Simulation summary

* PtTe (space group R-3m, No. 166): r2SCAN+rVV10 ρ 11.69 g/cc, E_coh per atom 4.68 eV atom⁻¹, DOS at the Fermi level 0.44 per eV per atom